formula & space group & functional & E$_{g}$^dir − E$_{g}$ (DD-r2SCANH) [eV] \\
\hline
HfSi5N8 & C2/m & DD-r2SCANH with spin-orbit coupling & 0.21 \\